{"formula": "W", "sg": "Pm-3n", "case": "A15 structure, in tension along [100], other stresses relaxed", "xc": "RPBE", "true stress at 1% tensile strain [GPa]": 5.06, "true stress at 2.5% tensile strain [GPa]": 11.9, "true stress at 5% tensile strain [GPa]": 21.5, "true stress at 7.5% tensile strain [GPa]": 28.9, "true stress at 10% tensile strain [GPa]": 33.9, "true stress at 12.5% tensile strain [GPa]": 36.7}
{"formula": "BAs", "sg": "F-43m", "case": "in tension along [210], other stresses relaxed", "xc": "r²SCAN", "true stress at 15% tensile strain [GPa]": 30.9, "true stress at 17.5% tensile strain [GPa]": 33.2, "true stress at 20% tensile strain [GPa]": 34.8, "true stress at 22.5% tensile strain [GPa]": 35.7, "true stress at 25% tensile strain [GPa]": 35.6, "true stress at 27.5% tensile strain [GPa]": 34.9}